Simulation summary

Q: What does DD-PBE0 on HSE06 geometries give for the Zn_{Al}-H_{i} associate in α-aluminum oxide in No. 167 (charge -1, spin 1/2, about C3 symmetry, nucleus: Al with 6 O at 1.88 to 1.97 Å and 1 H at 1.95 Å, 1.95 Å from the atom with the most spin) (remark: this charge is never the stable one)?
A: The ²⁷Al quadrupolar coupling constant is 1.15 MHz and the ∫(ρ↑ − ρ↓) dV over the atom's Voronoi cell is 0.002 electrons.

Q: What does r2SCAN on HSE06 geometries give for the Ga_{Al}-V_{N} associate in w-aluminum nitride (charge -2, spin 1/2, about Cs symmetry, nucleus: Al with 4 N at 1.86 to 1.90 Å, 5.25 Å from the atom with the most spin, mean of 2 alike)?
A: The ²⁷Al quadrupolar coupling constant is -2.87 MHz and the ∫(ρ↑ − ρ↓) dV over the atom's Voronoi cell is 0.010 electrons.